Calculated properties

At the Boltzmann equation in r2SCAN level, AgCd3InS5 in P1 shows a share of the lattice thermal conductivity that is tunnelling between modes at 300 K by the Boltzmann equation in r2SCAN of 6.25 %, a ratio of the best direction's lattice thermal conductivity to the worst's at 300 K by the Boltzmann equation in r2SCAN of 1.18, a lattice thermal conductivity in its worst direction at 300 K by the Boltzmann equation in r2SCAN of 2.20 W/(m K), a mean width of the phonons, as a share of their frequency, at 300 K by the Boltzmann equation in r2SCAN of 1.77 % and a mean lattice thermal conductivity in r2SCAN at 300 K of 2.33 W/(m K). At the r2SCAN+rVV10 level, tetragonal Ta$_2$Ge in I4/mcm shows a shear modulus of 101 GPa and a Young's modulus of 262 GPa. At the r2SCAN meta-GGA level, rhombohedral Ti$_3$TaCo$_8$ (11$\bar{2}$0) in R3m shows a surface energy of 2.62 J/m2. At the isotropic Eliashberg theory in r2SCAN level, Zr5TaC6 in C2/m shows a superconducting temperature by isotropic Eliashberg theory of 0.2 K.